DFT results

DFT (PBEsol) predicts that hexagonal YRu2Ga3 (P6/mmm) has a bulk modulus K of 144 GPa. DFT (PBEsol) predicts that orthorhombic MnNi4 (Immm) has a bulk modulus K of 163 GPa.